Q: What does r2SCAN+rVV10 give for orthorhombic CsYbGaTe₃ (cesium ytterbium gallium telluride) (Cmcm, orthorhombic)?
A: The μ_Yb is 0.21 μ_B.

Q: What does r2SCAN give for monoclinic Eu₄AmO(BO₃)₃ (Cm, monoclinic)?
A: The μ_Am is 5.82 μ_B.